DFT results

According to HSE, a vacancy of Ge next to interstitial H in diamond-cubic Ge (Fd-3m) (at the measured lattice, charge 0, spin 1/2, about Cs symmetry, nucleus: Ge with 4 Ge at 2.45 to 2.48 Å, 2.48 Å from the atom with the most spin, mean of 2 alike) (remark: probably depends on the cell's size; sensitive to the k-mesh; rough, as it's sensitive to the k-mesh; the isotropic part lacks core polarization) has a principal HFCC A(⁷³Ge), smallest in magnitude of -3.21 MHz, a ⁷³Ge A-tensor principal component (second largest in magnitude) of -4.06 MHz and a germanium-73 hyperfine interaction along the principal axis of strongest coupling of -10.9 MHz. According to r2SCAN-D4/SMD//B3LYP-D4, Ge–Si oxidation by HO2⁻(aq) in SiGe modeled as the GeH(GeH3)2-SiH3 cluster (3 further explicit waters, etchant at 1 mol/L, multistep oxidation) (remark: this method missed its lab check) has a Gibbs free energy change ΔG on going from the separated reactants to the second TS (Ge–Si scission) at 25 °C of 25.3 kJ/mol. At the r2SCAN on HSE06 geometries level, a calcium–nitrogen defect pair (Ca_Hf–N_O) in baddeleyite-type HfO2 (charge +2, spin 1/2, on the O site with 3 Hf at a mean 2.08 Å, about C1 symmetry, nucleus: O with 1 N at 1.36 Å, 2 Hf at 2.12 to 2.40 Å and 1 Ca at 2.29 Å, 1.36 Å from the atom with the most spin) (remark: in a test radical the isotropic part was over 25% off the all-electron value) shows a ¹⁷O A_iso of -21.0 MHz and an A_dip(¹⁷O) (A∥ = A_iso + 2A_dip) of -22.5 MHz. According to optB88-vdW//rev-vdW-DF2, Ni(CH2CHCH2)2 on Ni-terminated δ-Ni2Si(100) (b < a < c setting) with 4.8 I nm⁻² preadsorbed (1.05 nm² cell) (remark: the same calculation in rev-vdW-DF2 missed its lab check on clean surfaces; close to its periodic image, so may depend on the cell's size) has a binding energy to the surface (negative if bound) of -1.21 eV. At the r2SCAN+rVV10 level, ZrCl4 adsorbed on GaN(0001), with H on three in four of the top Ga atoms (coverage 0.95 per nm², intact) (remark: the slab has an unscreened polarization field; a bond of the surface opens) shows a surface deformation energy of 0.85 eV, an adsorbate deformation energy of 0.85 eV, an interaction energy of adsorbate and substrate frozen in their adsorbed geometries of -3.88 eV, a nonlocal dispersion contribution to the adsorption energy of -0.54 eV, a ΔZPVE upon adsorption of 0.02 eV and a top harmonic vibrational wavenumber of the adsorbate of 408 1/cm. According to r2SCAN+rVV10, a freestanding (001)-oriented antipolar Pbca Hf0.5Zr0.5O2 thin film with a thickness of 6 cation layers (indexed on a 10.0 × 5.2 × 5.1 Å cell, Hf and Zr in alternate planes, bare, doped with 1 Ti for Hf per 53 Å² cell, dopants in the middle layers) (remark: not checked against measurements) has a solution energy relative to rutile TiO2 and monoclinic HfO2 of 0.469 eV per Ti and an absolute value of the change in the vacuum potential jump on dopant incorporation of 0.01 eV. According to TASK, a Si vacancy with added H near the interface of nitrided SiO2 on 4H-SiC(11-20) (2.2 Å into the 4H-SiC from interface 1) (remark: one site in one model; the passivant doesn't stay bonded at the defect; the defect moves or rebonds away from this site; includes a wider rearrangement of the stack; its rebonding leaves an atom further out short of a bond; its depth differs with its charge; the same calculation in HSE06 missed its lab check) has a +3/+2 trap level above the valence band edge of 4H-SiC of 0.16 eV. At the B2GP-PLYP-D3(BJ)//ωB97X-D3(BJ) level, the gas-phase ion-pair formation e⁻ + Co(NH2)(cod) → Co(NH2)⁻ + cod⁺ + e⁻ (cod: 1,5-cyclooctadiene) (remark: not checked against measurements; spin-contaminated) shows a thermochemical threshold at 0 K of 9.41 eV.